monoclinic ZrO2 (space group P21/c), Fe on Zr's site, charge +2, spin 3, about C1 symmetry, nucleus: Zr with 7 O at 2.04 to 2.28 Å, 3.13 Å from the atom with the most spin by PBEsol on HSE06 geometries (remark: not checked against measurements; not a gapped ground state in this method) → e²qQ/h (⁹¹Zr) -21.7 MHz